Computed values

Compound & Space group & Case & Functional & Remark & Result \\
\hline
TiSi2 (010) surface & Immm, orthorhombic & d_slab = 5.1 Å & PBE & - & mean distance to the nearest neighbour 2.600 Å; distance between the film's outermost nuclei 3.339 Å; shortest distance between two atoms 2.571 Å \\
GaAlN2 & - & (11-20) film, approximately 8 Å thick, with In on the outermost Al sites & PBEsol & - & mean distance to the nearest neighbour 1.900 Å; height between the outermost atoms 6.617 Å; distance from a replaced site to the nearest atom of the rest of the film 2.094 Å \\
Sc2AlAs3 (001) surface & Immm, orthorhombic & d_slab = 11.5 Å & PBE & - & mean distance to the nearest neighbour 2.609 Å; distance between the film's outermost nuclei 9.874 Å; shortest distance between two atoms 2.566 Å \\
Fe3Ni & - & (111) film, about 8 Å thick, with Pt for the outermost Fe & PBEsol & - & mean distance to the nearest neighbour 2.471 Å; height between the outermost atoms 6.485 Å; distance from a replaced site to the nearest atom of the rest of the film 2.477 Å \\
Mo3CrN4 (11-20) surface & P-6m2, hexagonal & d_slab = 7.0 Å & PBEsol & doubtful & mean distance to the nearest neighbour 2.026 Å; distance between the film's outermost nuclei 5.589 Å; shortest distance between two atoms 1.875 Å \\
Ir4Cd & R-3m & (10-11) surface, 7.1 Å film & r2SCAN & - & mean distance to the nearest neighbour 2.640 Å; distance between the film's outermost nuclei 6.046 Å; shortest distance between two atoms 2.585 Å \\
wurtzite CdTe & P63mc & (11-20) surface, 4.6 Å film & PBEsol & - & mean distance to the nearest neighbour 2.735 Å; distance between the film's outermost nuclei 2.784 Å; shortest distance between two atoms 2.735 Å \\
In & - & (001) film, approximately 14 Å thick, with Sn on the outermost In sites & PBE & - & mean distance to the nearest neighbour 3.334 Å; height between the outermost atoms 11.45 Å; distance from a replaced site to the nearest atom of the rest of the film 3.325 Å \\
RuFe2Ni (110) surface & P4/mmm, tetragonal & d_slab = 6.3 Å & PBE & - & mean distance to the nearest neighbour 2.473 Å; distance between the film's outermost nuclei 4.333 Å; shortest distance between two atoms 2.401 Å \\
PdNiSi2 & P21/m & (010) surface, 6.8 Å film & PBE & - & mean distance to the nearest neighbour 2.291 Å; distance between the film's outermost nuclei 4.971 Å; shortest distance between two atoms 2.215 Å \\
NiSi & - & (100) film, approximately 10 Å thick, with Ge on the outermost Si sites & PBEsol & - & mean distance to the nearest neighbour 2.288 Å; height between the outermost atoms 9.608 Å; distance from a replaced site to the nearest atom of the rest of the film 2.390 Å \\
MoP4 (001) surface & C2/c, monoclinic & d_slab = 5.4 Å & PBEsol & - & mean distance to the nearest neighbour 2.213 Å; distance between the film's outermost nuclei 3.685 Å; shortest distance between two atoms 2.180 Å \\
ZrTaC2 (11-20) surface & R-3m, rhombohedral & d_slab = 9.6 Å & PBEsol & - & mean distance to the nearest neighbour 2.170 Å; distance between the film's outermost nuclei 7.952 Å; shortest distance between two atoms 2.063 Å \\
Zn4Se2TeS (100) surface & I-42m, tetragonal & d_slab = 14.2 Å & r2SCAN & - & mean distance to the nearest neighbour 2.361 Å; distance between the film's outermost nuclei 12.11 Å; shortest distance between two atoms 2.191 Å \\
rutile CrO2 & P42/mnm & (100) surface, 11.0 Å film & PBEsol & - & mean distance to the nearest neighbour 1.836 Å; distance between the film's outermost nuclei 10.60 Å; shortest distance between two atoms 1.756 Å \\
GaAlNP (11-20) surface & R3m, rhombohedral & d_slab = 7.1 Å & PBE & - & mean distance to the nearest neighbour 1.990 Å; distance between the film's outermost nuclei 6.349 Å; shortest distance between two atoms 1.819 Å \\
beta-Si3N4 (0001) surface & P6_3/m, hexagonal & d_slab = 7.3 Å & PBE & - & mean distance to the nearest neighbour 1.686 Å; distance between the film's outermost nuclei 6.418 Å; shortest distance between two atoms 1.611 Å \\
Ir (001) surface & - & d_slab = 11.6 Å & PBE & - & mean distance to the nearest neighbour 2.691 Å; distance between the film's outermost nuclei 9.516 Å; shortest distance between two atoms 2.668 Å \\
Sb4Se3Te3 & Cm, monoclinic & sheet, 1L nanosheet & r2SCAN+D3(BJ) & - & mean distance to the nearest neighbour 2.909 Å; height between the outermost atoms 7.144 Å; lattice constant a 4.141 Å; lattice constant b 7.168 Å \\
W3Ge2Si4 (001) surface & C2/m, monoclinic & d_slab = 4.5 Å & PBEsol & - & mean distance to the nearest neighbour 2.500 Å; distance between the film's outermost nuclei 3.456 Å; shortest distance between two atoms 2.453 Å \\
EuMg2Bi2 (0001) surface & P-3m1, trigonal & d_slab = 15.3 Å & PBEsol & - & mean distance to the nearest neighbour 2.958 Å; distance between the film's outermost nuclei 12.79 Å; shortest distance between two atoms 2.817 Å \\
Mo4Ag (010) surface & Fmmm, orthorhombic & d_slab = 4.4 Å & PBE & - & mean distance to the nearest neighbour 2.569 Å; distance between the film's outermost nuclei 2.576 Å; shortest distance between two atoms 2.419 Å \\
ZrTiO4 (100) surface & Pmma, orthorhombic & d_slab = 9.7 Å & PBEsol & - & mean distance to the nearest neighbour 1.937 Å; distance between the film's outermost nuclei 8.666 Å; shortest distance between two atoms 1.785 Å \\
HfPtSi (010) surface & Pnma, orthorhombic & d_slab = 5.9 Å & r2SCAN & - & mean distance to the nearest neighbour 2.512 Å; distance between the film's outermost nuclei 4.197 Å; shortest distance between two atoms 2.316 Å \\
CoNiGeSi & P21 & (100) surface, 9.0 Å film & PBEsol & - & mean distance to the nearest neighbour 2.279 Å; distance between the film's outermost nuclei 8.383 Å; shortest distance between two atoms 2.195 Å \\
rutile-type RhO2 (100) surface & - & d_slab = 11.2 Å & PBEsol & - & mean distance to the nearest neighbour 1.938 Å; distance between the film's outermost nuclei 10.79 Å; shortest distance between two atoms 1.923 Å \\
α-MnS (001) surface & - & d_slab = 15.3 Å & PBE & not the ground state & mean distance to the nearest neighbour 2.525 Å; distance between the film's outermost nuclei 12.95 Å; shortest distance between two atoms 2.491 Å \\
WMo2Si6 (001) surface & C222, orthorhombic & d_slab = 6.6 Å & PBEsol & - & mean distance to the nearest neighbour 2.522 Å; distance between the film's outermost nuclei 4.469 Å; shortest distance between two atoms 2.443 Å \\
RuNiGe2 (100) surface & Pmn2_1, orthorhombic & d_slab = 6.3 Å & PBEsol & - & mean distance to the nearest neighbour 2.351 Å; distance between the film's outermost nuclei 4.679 Å; shortest distance between two atoms 2.312 Å \\
Ga4AlSb5 (100) surface & Imm2, orthorhombic & d_slab = 6.5 Å & r2SCAN & - & mean distance to the nearest neighbour 2.653 Å; distance between the film's outermost nuclei 4.866 Å; shortest distance between two atoms 2.639 Å \\
InGaS2 & P-3m1, trigonal & sheet, 2-layer & PBE+D3(BJ) & - & mean distance to the nearest neighbour 2.446 Å; height between the outermost atoms 12.87 Å; mean spacing of the layers 8.033 Å \\
2H-TaS2 & P6_3/mmc, hexagonal & sheet, 1L nanosheet & PBE+D3(BJ) & - & mean distance to the nearest neighbour 2.474 Å; height between the outermost atoms 3.139 Å; lattice constant a 3.312 Å \\